First-principles data

Task: estimate the DFT-HSE06 result for InGaSTe (Ima2, #46) (at 4.5 gigapascals) (remark: doubtful: the gap is so narrow that the bands may be inverted).
Answer: directional harmonic mean hole mass ⟨1/mh*⟩⁻¹ 0.183 mₑ

Task: estimate the rev-vdW-DF2 result for tritin tetraoxide (P2_1/c, #14) (+1.5% [001] uniaxial strain, lateral dimensions fixed) (remark: doubtful).
Answer: directional harmonic mean hole mass ⟨1/mh*⟩⁻¹ 2.721 mₑ

Q: What does mBJ give for CaAg2SnSe4 (I-42m) (on the lattice of CaAg2SnS4)?
A: The directional harmonic mean hole mass ⟨1/mh*⟩⁻¹ is 0.583 mₑ.

Q: What does DFT-r2SCAN give for Hf2ZrMoO8 (P-42m, #111) (remark: doubtful)?
A: The directional harmonic mean hole mass ⟨1/mh*⟩⁻¹ is 1.393 mₑ.

Q: What does HSE06+D3 give for C4H4I2 (P-1, #2) (remark: doubtful)?
A: The directional harmonic mean hole mass ⟨1/mh*⟩⁻¹ is 2.807 mₑ.

Task: estimate the r²SCAN+D3(BJ) result for tungsten(VI) chloride (R-3, #148) (at 6 gigapascals).
Answer: directional harmonic mean hole mass ⟨1/mh*⟩⁻¹ 0.639 mₑ

Task: estimate the r²SCAN+D3(BJ) result for CdSnO2 (Pmm2, #25) (at 8 gigapascals) (remark: doubtful).
Answer: directional harmonic mean hole mass ⟨1/mh*⟩⁻¹ 0.395 mₑ

Task: estimate the DFT-r2SCAN result for BiScOS2 (P4/nmm, #129) (remark: doubtful).
Answer: directional harmonic mean hole mass ⟨1/mh*⟩⁻¹ 1.328 mₑ

Q: What does DFT-PBEsol give for PbCdSe2 (P63mc) (-4.5% uniaxial strain along [11-20])?
A: The directional harmonic mean hole mass ⟨1/mh*⟩⁻¹ is 0.256 mₑ, the energy difference ΔE with respect to the unstrained lattice is 6.263 meV atom⁻¹ and the longitudinal stress in uniaxial tension (+) or compression (−) is -1.496 GPa.

Task: estimate the DFT-r2SCAN result for NiHgC6N6 (Fm-3m, #225).
Answer: directional harmonic mean hole mass ⟨1/mh*⟩⁻¹ 1.043 mₑ, arithmetic mean of the Voigt and Reuss shear moduli 6.43 GPa, Young's modulus E in the Hill approximation 18.45 GPa, C11 64.08 GPa and C12 39.22 GPa

Q: What does r²SCAN+D3(BJ) give for Mg2AuInS4 (I-42m, #121) (remark: doubtful)?
A: The directional harmonic mean hole mass ⟨1/mh*⟩⁻¹ is 0.583 mₑ.

Q: What does DFT-PBEsol give for Li2BeSiTe4 (P1, #1) (under biaxial strain of +1.5% in the (001) plane) (remark: doubtful)?
A: The directional harmonic mean hole mass ⟨1/mh*⟩⁻¹ is 0.614 mₑ.

Q: What does DFT-r2SCAN give for InGa5B2P8 (R3m, #160) (remark: doubtful: the gap is so narrow that the bands may be inverted)?
A: The directional harmonic mean hole mass ⟨1/mh*⟩⁻¹ is 0.357 mₑ.

Task: estimate the DFT-PBEsol result for Mg4Sn3GeAs8 (P1, #1).
Answer: directional harmonic mean hole mass ⟨1/mh*⟩⁻¹ 0.169 mₑ

Q: What does DFT-PBEsol give for Zn2OCl2 (Fddd) (+1.5% uniaxial strain along [001]) (remark: doubtful)?
A: The directional harmonic mean hole mass ⟨1/mh*⟩⁻¹ is 1.236 mₑ.

Task: estimate the HLE16 result for KMgCuTe2 (P2/c, #13).
Answer: directional harmonic mean hole mass ⟨1/mh*⟩⁻¹ 1.383 mₑ

Q: What does DFT-r2SCAN give for Sc3IrO6 (R-3, #148) (under biaxial strain of +0.5% in the (0001) plane)?
A: The directional harmonic mean hole mass ⟨1/mh*⟩⁻¹ is 2.364 mₑ, the energy difference ΔE with respect to the unstrained lattice is 0.315 meV atom⁻¹ and the mean in-plane stress (negative in compression) is 1.056 GPa.

Q: What does DFT (LDA) give for C6Cl6 (P21/c) (remark: doubtful)?
A: The directional harmonic mean hole mass ⟨1/mh*⟩⁻¹ is 3.471 mₑ.

Task: estimate the r²SCAN+D3(BJ) result for Ga2TeSe (P3m1, #156) (P3m1-type order, 33% pairs of dissimilar atoms).
Answer: directional harmonic mean hole mass ⟨1/mh*⟩⁻¹ 0.234 mₑ and E − E(P-6m2 order, 33% unlike pairs) 0.620 meV atom⁻¹

Q: What does MVS give for cadmium(II) telluride (P4_2/mnm, #136)?
A: The directional harmonic mean hole mass ⟨1/mh*⟩⁻¹ is 0.419 mₑ.
In the lab, CdTe (zincblende, F-43m) shows a hole mass of 0.66 m_e (77 K).

Q: What does LDA (VWN) give for davemaoite (monocalcium silicate) (Pm-3m, #221)?
A: The directional harmonic mean hole mass ⟨1/mh*⟩⁻¹ is 0.862 mₑ.

Task: estimate the r²SCAN+D3(BJ) result for C20H14N4 (P-1, #2) (remark: doubtful).
Answer: directional harmonic mean hole mass ⟨1/mh*⟩⁻¹ 2.355 mₑ

Q: What does DFT (LDA) give for thallous fluoride (Fm-3m, #225)?
A: The directional harmonic mean hole mass ⟨1/mh*⟩⁻¹ is 0.346 mₑ.

Task: estimate the DFT-r2SCAN result for zinc-blende cadmium(II) selenide (+0.75% strain applied along the [111] axis).
Answer: directional harmonic mean hole mass ⟨1/mh*⟩⁻¹ 0.237 mₑ, energy difference ΔE with respect to the unstrained lattice 0.228 meV atom⁻¹ and longitudinal stress in uniaxial tension (+) or compression (−) 0.448 GPa
As measured, unstrained CdSe (P63mc) has a hole mass of 0.6 m_e (density-of-states).

Task: estimate the r²SCAN+rVV10 result for Ta4Os2NiPdSn4 (I-4, #82) (remark: doubtful).
Answer: directional harmonic mean hole mass ⟨1/mh*⟩⁻¹ 0.458 mₑ

Q: What does mTASK give for Cs3YF6 (Fm-3m) (remark: doubtful)?
A: The directional harmonic mean hole mass ⟨1/mh*⟩⁻¹ is 1.419 mₑ.

Task: estimate the DFT-PBEsol result for iridium dinitride (P2_1/c, #14) (+0.5% strain applied along the [010] axis).
Answer: directional harmonic mean hole mass ⟨1/mh*⟩⁻¹ 0.399 mₑ, energy difference ΔE with respect to the unstrained lattice 0.554 meV atom⁻¹ and longitudinal stress in uniaxial tension (+) or compression (−) 4.177 GPa

Task: estimate the DFT-PBEsol result for moganite (silicon dioxide) (+3% [100] uniaxial strain, lateral dimensions fixed) (remark: doubtful).
Answer: directional harmonic mean hole mass ⟨1/mh*⟩⁻¹ 3.524 mₑ

Task: estimate the DFT (LDA) result for krypton (Im-3m, #229) (remark: doubtful).
Answer: directional harmonic mean hole mass ⟨1/mh*⟩⁻¹ 1.393 mₑ

Q: What does rVV10 give for C3H6N8 (P-1, #2) (remark: doubtful)?
A: The directional harmonic mean hole mass ⟨1/mh*⟩⁻¹ is 2.622 mₑ.

Q: What does DFT-r2SCAN give for orthorhombic bismuth triselenide (Pnma, #62) (under +0.75% shear between [010] and [001])?
A: The directional harmonic mean hole mass ⟨1/mh*⟩⁻¹ is 0.561 mₑ, the energy difference ΔE with respect to the unstrained lattice is 0.111 meV atom⁻¹ and the shear stress τ is 0.162 GPa.
Measurements on unstrained Bi2Se3 (R-3m) find a hole mass of 0.12 m_e.

Q: What does DFT (LDA) give for BiCrBr6 (C2)?
A: The directional harmonic mean hole mass ⟨1/mh*⟩⁻¹ is 2.445 mₑ and the highest spin moment of any atom is 2.889 μB.